{"formula": "gaseous MnCp", "case": "name: (cyclopentadienyl)manganese", "xc": "ωB97M-V//ωB97X-D3(BJ)", "proportion of Mn 4s character in the extra electron's orbital in the optimised anion structure [%]": 87, "fraction of the relaxed anion's excess-electron orbital outside the occupied free-atom shells [%]": 9, "RMS radius of the excess-electron orbital in the relaxed anion [Å]": 2.3}
{"formula": "gaseous MnH", "case": "name: manganese monohydride", "xc": "ωB97M-V//ωB97X-D3(BJ)", "proportion of Mn 4s character in the extra electron's orbital in the optimised anion structure [%]": 61, "proportion of Mn 3d character in the extra electron's orbital in the optimised anion structure [%]": 13, "proportion of H 1s character in the extra electron's orbital in the optimised anion structure [%]": 13, "fraction of the relaxed anion's excess-electron orbital outside the occupied free-atom shells [%]": 13, "RMS radius of the excess-electron orbital in the relaxed anion [Å]": 2.3}